Relaxed structures from a DFT study of randomly placed Zr atoms on Rh sites in Rh (Fm-3m); 5.8 per 100 lattice sites

They can include metastable forms, forms that only their symmetry keeps from distorting, and reference structures, such as a clean host or a free molecule. Many lattices were held, and may come from another functional. Learned potentials proposed many of the starting structures, and made any amorphous part.

A periodic cell (196 Rh and 12 Zr atoms), relaxed in PBEsol with the lattice free:
208
Lattice="3.814 -9.5143 9.5267 3.8007 -7.6131 -11.4282 13.3308 5.7104 0.0092" pbc="T T T"
Rh 5.653 -7.622 -9.557
Rh 7.591 -5.729 -9.561
Rh 11.449 -5.715 -9.505
Rh 9.506 -3.788 -9.536
Rh 13.326 -3.842 -9.495
Rh 17.123 -3.818 -9.513
Rh 15.261 -1.927 -9.487
Rh 9.475 -9.5 -7.701
Rh 11.464 -7.66 -7.652
Rh 5.659 -5.73 -7.676
Rh 9.568 -5.702 -7.658
Rh 15.208 -3.846 -7.658
Rh 5.703 -9.501 -7.597
Rh 3.789 -7.652 -7.592
Rh 7.561 -7.571 -7.65
Rh 13.353 -5.765 -7.591
Rh 17.132 -5.72 -7.625
Rh 11.451 -3.849 -7.619
Rh 13.319 -1.907 -7.623
Rh 15.24 0 -7.578
Zr 7.53 -3.955 -7.537
Rh 5.695 -11.466 -5.753
Rh 7.61 -9.555 -5.757
Rh 9.51 -11.412 -5.68
Rh 11.433 -9.53 -5.693
Rh 5.704 -7.618 -5.741
Zr 9.516 -7.61 -5.716
Rh 13.32 -7.632 -5.712
Rh 17.165 -7.573 -5.735
Rh 7.557 -5.755 -5.671
Rh 3.824 -5.71 -5.727
Rh 11.46 -5.692 -5.712
Rh 15.236 -5.715 -5.697
Rh 9.546 -3.854 -5.671
Rh 5.641 -3.769 -5.669
Rh 13.367 -3.808 -5.709
Rh 17.116 -3.825 -5.743
Rh 7.608 -1.888 -5.68
Rh 11.506 -1.936 -5.665
Rh 15.222 -1.931 -5.733
Rh 13.331 0.015 -5.711
Rh 9.528 -13.358 -3.816
Rh 7.58 -11.438 -3.832
Rh 11.398 -11.423 -3.769
Rh 15.28 -11.439 -3.823
Zr 5.695 -9.525 -3.805
Rh 9.487 -9.534 -3.795
Rh 13.331 -9.464 -3.778
Rh 17.149 -9.476 -3.83
Rh 3.803 -7.616 -3.811
Rh 11.422 -7.557 -3.82
Rh 15.214 -7.624 -3.79
Rh 19.057 -7.609 -3.833
Rh 5.702 -5.723 -3.815
Rh 9.528 -5.684 -3.751
Rh 13.342 -5.704 -3.805
Rh 17.119 -5.738 -3.803
Rh 3.794 -3.774 -3.772
Rh 7.603 -3.817 -3.836
Rh 11.437 -3.836 -3.769
Rh 15.258 -3.807 -3.839
Rh 5.68 -1.862 -3.797
Rh 9.547 -1.907 -3.836
Rh 13.347 -1.936 -3.76
Rh 7.611 0.047 -3.8
Rh 11.433 0.002 -3.823
Zr 15.23 -0.001 -3.768
Rh 13.31 1.938 -3.798
Rh 7.605 -7.603 -3.731
Rh 9.491 -15.233 -1.909
Rh 11.416 -13.374 -1.917
Rh 15.235 -13.366 -1.908
Rh 7.595 -13.316 -1.932
Rh 5.722 -11.45 -1.883
Rh 9.434 -11.451 -1.904
Rh 13.373 -11.429 -1.935
Zr 17.154 -11.414 -1.883
Rh 7.631 -9.512 -1.88
Rh 11.416 -9.45 -1.947
Rh 15.212 -9.485 -1.938
Rh 19.065 -9.49 -1.899
Rh 5.685 -7.592 -1.851
Rh 9.521 -7.597 -1.909
Rh 17.171 -7.63 -1.915
Rh 13.322 -7.536 -1.892
Rh 3.832 -5.729 -1.889
Rh 7.598 -5.683 -1.893
Rh 11.448 -5.733 -1.891
Rh 15.254 -5.672 -1.915
Rh 5.684 -3.82 -1.899
Rh 9.542 -3.806 -1.875
Rh 13.325 -3.82 -1.883
Rh 17.121 -3.815 -1.855
Rh 1.898 -3.73 -1.905
Rh 15.227 -1.984 -1.877
Rh 3.816 -1.886 -1.899
Zr 7.63 -1.902 -1.897
Rh 11.42 -1.902 -1.907
Rh 5.685 0.04 -1.903
Rh 9.564 0.028 -1.903
Rh 13.258 0.001 -1.893
Rh 11.461 1.94 -1.898
Rh 13.319 3.817 -1.902
Zr 11.348 -11.341 -0.162
Rh 7.574 -15.253 0.002
Rh 9.458 -13.342 -0.024
Rh 7.623 -11.409 0.009
Rh 15.228 -11.393 -0.009
Rh 5.756 -9.514 -0.003
Rh 9.509 -9.462 0.031
Rh 13.324 -9.483 -0.02
Rh 3.83 -7.652 0.016
Rh 7.587 -7.596 -0.027
Rh 11.436 -7.613 0.022
Zr 15.256 -7.591 0.009
Rh 19.047 -7.623 0.045
Rh 5.71 -5.689 0.04
Rh 9.525 -5.711 0.005
Rh 13.313 -5.694 0.031
Rh 17.179 -5.682 0.019
Rh 3.784 -3.78 -0.029
Rh 7.62 -3.821 0.042
Rh 11.41 -3.815 -0.01
Rh 1.886 -1.89 0.017
Rh 5.706 -1.877 0.01
Rh 9.569 -1.904 0.023
Rh 13.3 -1.938 0.011
Rh 3.793 -0.027 -0.02
Rh 11.428 -0.001 0.036
Zr 15.22 -0.005 -0.012
Rh 7.625 0.054 -0.007
Rh 5.684 1.85 0.025
Rh 9.537 1.92 -0.005
Rh 13.332 1.904 0.013
Rh 11.432 3.813 0.002
Rh 17.198 -9.5 0.057
Rh 15.214 -3.831 0.067
Rh 5.665 -3.827 1.849
Rh 7.621 -13.323 1.912
Rh 5.739 -11.378 1.89
Rh 9.504 -11.405 1.929
Rh 7.604 -9.475 1.914
Rh 11.416 -9.503 1.934
Rh 15.287 -9.473 1.946
Rh 5.708 -7.62 1.918
Rh 9.509 -7.603 1.9
Rh 13.313 -7.612 1.948
Rh 7.616 -5.769 1.909
Rh 3.82 -5.724 1.913
Rh 11.423 -5.71 1.924
Rh 1.911 -3.781 1.926
Rh 9.553 -3.808 1.907
Rh 13.345 -3.815 1.908
Rh 17.146 -3.808 1.92
Rh 3.766 -1.89 1.918
Rh 7.631 -1.866 1.851
Rh 11.454 -1.909 1.942
Rh 15.228 -1.934 1.935
Rh 5.71 0.005 1.901
Rh 9.562 0.019 1.863
Rh 13.314 -0.006 1.933
Rh 11.431 1.9 1.9
Zr 13.488 -11.345 2.006
Rh 17.208 -7.55 1.968
Rh 15.244 -5.684 1.956
Zr 7.52 -3.801 3.706
Rh 5.749 -13.288 3.83
Rh 7.589 -11.388 3.813
Rh 5.708 -9.508 3.809
Rh 9.524 -9.504 3.817
Rh 3.781 -7.639 3.8
Rh 7.621 -7.6 3.823
Rh 11.424 -7.589 3.833
Rh 15.253 -7.59 3.815
Rh 5.694 -5.75 3.841
Rh 9.525 -5.72 3.81
Rh 13.338 -5.71 3.827
Rh 17.146 -5.697 3.83
Rh 3.823 -3.821 3.802
Rh 11.447 -3.806 3.792
Rh 9.544 -1.888 3.797
Rh 13.323 -1.897 3.821
Rh 11.432 0.02 3.838
Rh 15.245 -0.025 3.766
Rh 13.339 -9.463 3.864
Rh 15.232 -3.803 3.87
Rh 5.718 -11.393 5.693
Rh 7.612 -9.494 5.717
Rh 5.685 -7.641 5.712
Rh 9.525 -7.596 5.718
Rh 13.38 -7.624 5.733
Rh 11.462 -5.75 5.718
Rh 3.805 -5.725 5.702
Rh 7.599 -5.733 5.73
Rh 15.223 -5.668 5.727
Rh 13.323 -3.8 5.73
Rh 17.165 -3.802 5.704
Rh 11.464 -1.868 5.721
Rh 15.231 -1.899 5.705
Zr 9.6 -3.813 5.814
Rh 5.696 -9.527 7.619
Rh 3.811 -7.61 7.613
Rh 7.581 -7.637 7.614
Rh 11.442 -7.624 7.626
Rh 13.352 -5.743 7.606
Rh 15.256 -3.785 7.604
Rh 9.521 -5.767 7.655
Rh 17.127 -3.802 9.525

A periodic cell (196 Rh and 12 Zr atoms), relaxed in PBEsol with the lattice free:
208
Lattice="3.808 -7.6085 -11.4212 -11.4361 3.8022 -7.6166 7.6279 11.4196 -3.8077" pbc="T T T"
Rh 0.009 7.591 -22.789
Rh -1.841 3.828 -20.937
Rh 0.021 5.669 -20.897
Zr -3.92 3.805 -19.129
Rh 0.04 7.62 -19.056
Rh -5.698 -1.902 -19.006
Rh -3.738 -0.01 -19.005
Rh -1.873 1.882 -19.043
Rh 0.031 3.816 -19.041
Rh -1.869 5.737 -19.022
Rh 1.92 5.72 -19.042
Rh 3.753 1.943 -17.162
Rh -5.699 -3.826 -17.113
Rh -7.61 -1.905 -17.121
Rh -3.76 -1.864 -17.116
Rh -5.739 -0.022 -17.119
Rh -1.859 0.024 -17.104
Rh -3.799 1.872 -17.108
Rh 0.041 1.872 -17.129
Rh 1.893 3.828 -17.129
Rh 5.69 3.83 -17.149
Rh -3.828 5.73 -17.117
Rh 3.806 5.705 -17.137
Rh 0.038 5.77 -17.125
Rh -1.916 7.585 -17.125
Rh 1.976 7.618 -17.122
Zr 0.009 9.516 -17.134
Zr -1.806 3.807 -17.043
Rh -5.678 -1.914 -15.253
Rh -3.792 -3.809 -15.233
Zr -0.017 -3.803 -15.224
Rh -1.931 -1.88 -15.222
Rh 1.876 -1.907 -15.234
Rh -7.621 -0.007 -15.232
Rh -3.825 0.009 -15.21
Rh -0.019 -0.013 -15.238
Rh 3.749 -0.007 -15.245
Rh -5.703 1.901 -15.219
Rh -1.89 1.872 -15.187
Rh 1.899 1.908 -15.221
Rh -3.799 3.811 -15.188
Rh 0.046 3.819 -15.182
Rh 7.61 3.815 -15.221
Rh 3.767 3.872 -15.243
Rh -5.707 5.717 -15.236
Rh -1.892 5.747 -15.192
Rh 1.878 5.747 -15.207
Rh 5.709 5.704 -15.225
Rh -3.796 7.625 -15.224
Rh 0.011 7.604 -15.19
Rh 3.789 7.61 -15.189
Rh -1.927 9.512 -15.206
Rh 1.94 9.516 -15.201
Zr 5.602 1.902 -15.126
Rh 5.679 -0.106 -13.368
Rh -5.632 7.615 -13.358
Rh -0.014 -5.754 -13.307
Rh -1.952 -3.817 -13.3
Rh 1.882 -3.795 -13.282
Rh -3.825 -1.901 -13.315
Rh -0.039 -1.867 -13.287
Rh 3.721 -1.927 -13.334
Rh -5.656 -0.002 -13.318
Rh -1.904 -0.027 -13.281
Rh 1.837 0.021 -13.334
Rh -7.601 1.855 -13.31
Rh -3.763 1.914 -13.339
Rh 0.007 1.907 -13.307
Rh 3.729 1.95 -13.299
Rh 7.676 1.989 -13.32
Rh -5.737 3.811 -13.315
Rh -1.905 3.808 -13.335
Rh 1.916 3.825 -13.282
Rh 9.544 3.838 -13.331
Rh 5.697 3.852 -13.293
Rh -3.78 5.693 -13.32
Rh -0.004 5.7 -13.29
Rh 3.799 5.717 -13.314
Rh 7.558 5.726 -13.309
Rh -1.9 7.642 -13.299
Rh 1.907 7.622 -13.314
Rh 5.701 7.613 -13.323
Rh -3.818 9.465 -13.309
Rh 0.012 9.531 -13.338
Rh 3.85 9.491 -13.299
Rh -1.936 11.376 -13.304
Rh 1.882 -5.691 -11.366
Rh -0.044 -3.832 -11.428
Rh 3.794 -3.802 -11.37
Rh -1.915 -1.911 -11.414
Rh 1.861 -1.924 -11.404
Rh -7.62 -0.007 -11.423
Rh -3.801 -0.007 -11.413
Rh -0.006 0.026 -11.379
Zr 3.819 -0.001 -11.393
Rh -9.572 1.859 -11.439
Rh -5.672 1.898 -11.447
Rh -1.91 1.908 -11.42
Rh 1.843 1.929 -11.374
Rh 5.715 1.982 -11.444
Rh -7.561 3.843 -11.444
Rh -3.8 3.803 -11.429
Rh -0.038 3.833 -11.427
Rh 3.77 3.826 -11.405
Rh 7.653 3.821 -11.416
Rh -5.688 5.699 -11.429
Rh -1.904 5.713 -11.426
Rh 1.897 5.714 -11.417
Rh 5.716 5.725 -11.392
Rh 9.505 5.702 -11.445
Rh -3.799 7.602 -11.418
Rh 0.007 7.615 -11.433
Rh 3.801 7.611 -11.415
Rh 7.622 7.607 -11.44
Rh -5.644 9.497 -11.405
Rh -1.889 9.509 -11.427
Rh 1.901 9.512 -11.422
Rh -3.775 11.418 -11.428
Rh 0.008 11.397 -11.41
Rh -1.914 13.322 -11.4
Rh 5.716 -1.978 -11.318
Rh -0.035 5.72 -9.553
Rh -7.535 9.474 -9.564
Rh 1.873 -3.828 -9.514
Rh -0.009 -1.913 -9.523
Rh 3.801 -1.884 -9.477
Rh -5.694 -0.024 -9.519
Rh -1.936 0.002 -9.543
Rh 1.87 0.005 -9.472
Rh 5.777 0.03 -9.464
Zr -7.621 1.902 -9.535
Rh -3.823 1.896 -9.519
Rh -0.019 1.912 -9.517
Rh 3.814 1.919 -9.514
Rh -9.524 3.816 -9.545
Rh -5.644 3.801 -9.5
Rh -1.916 3.805 -9.517
Rh 1.883 3.842 -9.532
Rh 5.705 3.828 -9.517
Rh -7.604 5.653 -9.503
Rh -3.783 5.726 -9.522
Rh 3.809 5.683 -9.532
Rh 7.666 5.715 -9.534
Rh -5.7 7.573 -9.545
Rh -1.911 7.606 -9.533
Rh 1.897 7.606 -9.532
Rh 5.703 7.58 -9.539
Rh -3.775 9.516 -9.496
Rh -0.02 9.479 -9.527
Rh 3.806 9.544 -9.542
Rh -1.871 11.411 -9.548
Rh 1.891 11.414 -9.53
Rh 0.007 13.321 -9.542
Rh 0.004 3.809 -7.655
Rh 1.872 5.7 -7.658
Rh 3.804 7.601 -7.706
Rh 5.749 9.499 -7.674
Rh 3.797 11.444 -7.658
Rh 1.883 13.306 -7.65
Rh -1.925 -1.916 -7.63
Rh 1.895 -1.932 -7.636
Rh -3.82 -0.032 -7.641
Rh -0.057 0.007 -7.627
Rh 3.818 -0.001 -7.629
Rh -5.698 1.896 -7.604
Rh -1.918 1.901 -7.637
Rh 1.891 1.94 -7.644
Rh -7.633 3.822 -7.617
Rh -3.812 3.807 -7.615
Rh 3.812 3.827 -7.616
Rh -5.709 5.711 -7.611
Rh -1.911 5.715 -7.634
Rh 5.754 5.72 -7.648
Rh -3.781 7.614 -7.642
Rh -0.016 7.611 -7.636
Rh 7.627 7.615 -7.628
Rh -1.922 9.516 -7.649
Rh 1.868 9.52 -7.645
Rh -0.029 11.394 -7.628
Rh -0.042 -1.934 -5.8
Rh -3.815 1.9 -5.769
Rh 3.867 1.966 -5.764
Rh -1.931 3.825 -5.772
Rh -0.031 5.7 -5.751
Rh 1.828 7.649 -5.767
Zr 3.885 9.457 -5.803
Rh 1.886 -3.778 -5.721
Rh -1.899 -0.012 -5.749
Zr 1.926 0.006 -5.728
Rh -0.055 1.903 -5.711
Rh -5.739 3.809 -5.736
Rh 1.873 3.778 -5.712
Rh -3.817 5.723 -5.744
Zr 3.814 5.752 -5.716
Rh -1.89 7.583 -5.719
Rh 5.815 7.61 -5.709
Rh 7.659 9.553 -5.715
Rh 5.69 11.403 -5.697
Rh -1.937 1.858 -3.874
Rh 3.884 3.76 -3.852
Rh 1.838 5.758 -3.856
Rh -0.025 -0.057 -3.844
Rh 1.924 1.935 -3.824
Rh -0.058 3.795 -3.848
Rh 5.755 9.522 -3.765
Rh 3.875 7.624 -3.738
Zr -0.095 1.819 -1.899
Zr 2.002 3.905 -1.925

A periodic cell (196 Rh and 12 Zr atoms), relaxed in PBEsol with the lattice free:
208
Lattice="0.0105 7.6124 11.4284 0.0038 -11.4221 7.6212 15.2284 0.003 0.0121" pbc="T T T"
Rh 3.865 -1.899 1.903
Rh 7.629 -1.884 1.902
Zr 11.408 -1.898 1.901
Rh 15.219 -1.889 1.914
Rh 1.907 0.007 1.9
Rh 5.712 -0.013 1.898
Rh 9.492 0.039 1.909
Rh 13.372 0.011 1.907
Rh 13.323 -5.706 3.825
Rh 3.824 -3.782 3.786
Rh 7.623 -3.779 3.759
Rh 15.213 -3.836 3.767
Rh 1.928 -1.891 3.77
Rh 5.723 -1.902 3.8
Rh 9.497 -1.895 3.842
Rh 13.324 -1.896 3.804
Rh 0.011 0.047 3.785
Rh 3.841 -0.024 3.814
Rh 7.611 -0.013 3.846
Rh 1.95 1.866 3.82
Rh 5.721 1.902 3.817
Rh 13.284 1.882 3.821
Rh 11.422 -3.805 3.856
Rh 11.392 -0.001 3.85
Rh 9.519 1.867 3.858
Rh 5.699 -7.624 5.624
Rh 3.847 -5.733 5.621
Rh 1.917 -3.854 5.627
Rh 1.898 -7.631 5.681
Rh 9.53 -7.621 5.7
Rh 13.349 -7.619 5.692
Rh 7.619 -5.673 5.671
Rh 11.375 -5.75 5.704
Rh 15.226 -5.701 5.714
Rh 5.737 -3.795 5.685
Rh 9.509 -3.814 5.668
Rh 13.299 -3.829 5.715
Rh 3.801 -1.886 5.69
Rh 7.588 -1.907 5.729
Rh 11.434 -1.911 5.715
Zr 15.231 -1.883 5.699
Rh 1.943 0.013 5.743
Rh 5.705 0.001 5.673
Rh 13.29 0.027 5.69
Rh 0.006 1.831 5.726
Rh 3.839 1.918 5.725
Rh 7.613 1.905 5.712
Rh 5.698 3.792 5.744
Rh 9.523 -0.027 5.764
Rh 11.398 1.958 5.761
Rh 13.32 3.804 5.804
Zr 7.506 -7.619 7.537
Rh 1.88 -5.719 7.54
Rh 5.709 -9.592 7.616
Rh 1.899 -9.535 7.612
Rh 9.519 -9.544 7.603
Rh 13.327 -9.516 7.618
Rh 15.225 -7.66 7.608
Zr 3.84 -7.595 7.636
Rh 11.409 -7.621 7.577
Rh 5.748 -5.661 7.62
Rh 9.521 -5.686 7.616
Rh 13.292 -5.717 7.579
Rh 0.009 -3.765 7.583
Zr 3.805 -3.838 7.616
Rh 7.633 -3.802 7.625
Rh 11.433 -3.815 7.598
Rh 1.934 -1.898 7.616
Rh 5.734 -1.898 7.618
Rh 9.511 -1.95 7.594
Rh 13.291 -1.902 7.643
Rh 3.851 -0.012 7.609
Rh 7.591 0.022 7.591
Rh 11.446 0.001 7.612
Rh 1.93 1.916 7.611
Rh 5.724 1.902 7.622
Rh 9.493 1.941 7.593
Rh 13.322 1.905 7.649
Rh 0.015 3.772 7.586
Rh 7.613 3.81 7.621
Rh 11.384 3.822 7.64
Rh 15.197 0.026 7.657
Rh 3.851 3.8 7.653
Zr 0.008 -5.616 9.436
Zr 9.424 -0.002 9.45
Rh 11.431 -9.591 9.524
Rh 0.016 -9.471 9.5
Rh 7.595 -9.517 9.545
Rh 13.289 -7.618 9.515
Rh 11.471 -5.661 9.531
Rh 9.525 -3.808 9.536
Rh 13.318 -3.792 9.542
Rh 7.588 -1.947 9.54
Rh 15.208 -1.935 9.529
Zr 1.921 0.006 9.548
Rh 5.734 0.007 9.544
Rh 13.334 0.001 9.517
Rh 3.876 1.895 9.535
Rh 7.583 1.948 9.542
Rh 11.402 1.879 9.505
Rh 1.952 3.768 9.52
Rh 9.516 3.801 9.53
Rh 13.302 3.822 9.532
Rh 5.712 3.857 9.527
Zr 0.02 5.694 9.514
Rh 3.808 5.709 9.53
Rh 7.589 5.711 9.496
Rh 11.438 5.697 9.543
Rh 3.834 -9.581 9.551
Rh 1.916 -7.63 9.553
Rh 5.731 -7.618 9.609
Zr 9.619 -7.615 9.624
Rh 3.802 -5.703 9.608
Rh 7.623 -5.677 9.565
Rh 5.714 -3.834 9.566
Rh 1.931 -3.735 9.583
Rh 3.911 -1.879 9.594
Rh 11.389 -1.894 9.55
Rh 15.221 1.968 9.566
Rh 13.352 -1.934 11.448
Rh 5.727 1.918 11.443
Rh 13.355 1.939 11.437
Rh 3.826 3.808 11.436
Rh 7.6 3.836 11.425
Rh 11.416 3.769 11.41
Rh 5.725 5.723 11.431
Rh 9.5 5.714 11.409
Rh 13.335 5.707 11.437
Rh 3.791 7.597 11.426
Rh 7.648 7.603 11.421
Rh 15.229 7.6 11.432
Zr 15.224 -7.7 11.543
Rh 3.79 -7.632 11.464
Rh 7.623 -7.608 11.473
Rh 11.48 -7.608 11.472
Rh 1.933 -5.695 11.47
Rh 5.725 -5.712 11.456
Rh 9.541 -5.663 11.479
Rh 13.312 -5.696 11.473
Rh 0.019 -3.825 11.492
Rh 3.843 -3.76 11.464
Rh 7.624 -3.812 11.491
Rh 11.405 -3.77 11.453
Rh 1.913 -1.917 11.472
Rh 5.742 -1.897 11.466
Rh 9.512 -1.931 11.464
Rh 3.856 0.025 11.481
Rh 7.607 -0.003 11.47
Zr 11.507 0.007 11.54
Rh 15.202 -0.003 11.464
Rh 1.926 1.926 11.461
Rh 9.5 1.935 11.451
Rh 0.047 3.805 11.465
Rh 1.944 5.706 11.458
Rh 1.961 -7.602 13.349
Rh 9.516 -7.585 13.31
Rh 3.872 -5.705 13.339
Rh 5.73 -3.802 13.341
Rh 13.335 -3.805 13.35
Rh 0.014 -1.87 13.342
Rh 3.817 -1.91 13.343
Rh 1.917 0 13.328
Rh 0.032 1.841 13.333
Rh 3.823 1.914 13.338
Rh 7.602 1.886 13.337
Rh 5.734 3.806 13.325
Rh 13.359 3.777 13.341
Rh 7.617 -5.712 13.356
Rh 11.4 -5.699 13.359
Rh 15.234 -5.689 13.4
Rh 1.922 -3.838 13.367
Rh 9.522 -3.796 13.403
Rh 7.625 -1.901 13.356
Rh 11.43 -1.942 13.386
Rh 5.73 0.005 13.391
Rh 9.493 0.008 13.358
Rh 13.34 0.001 13.413
Rh 11.427 1.959 13.365
Rh 1.926 3.837 13.356
Rh 9.499 3.812 13.353
Rh 1.953 -5.72 15.223
Rh 5.719 -5.707 15.239
Rh 13.308 -5.702 15.241
Rh 0.013 -3.766 15.24
Rh 3.826 -3.832 15.223
Rh 7.614 -3.829 15.228
Rh 1.924 -1.921 15.233
Rh 5.719 -1.923 15.237
Rh 9.524 -1.913 15.249
Rh 0.028 -0.009 15.247
Rh 3.793 -0.033 15.183
Rh 11.441 0.006 15.214
Rh 1.922 1.896 15.222
Rh 5.728 1.917 15.224
Rh 9.523 1.909 15.233
Rh 9.52 -5.71 15.252
Rh 11.432 -3.833 15.283
Rh 13.332 -1.914 15.253
Rh 7.632 -0.002 15.252
Rh 1.95 -3.795 17.137
Rh 5.712 -3.813 17.142
Rh 9.524 -3.837 17.131
Rh 0.017 -1.949 17.117
Rh 3.835 -1.908 17.116
Rh 7.624 -1.95 17.113
Rh 11.413 -1.866 17.117
Rh 13.31 -3.783 17.151
Rh 11.448 -3.792 19.02
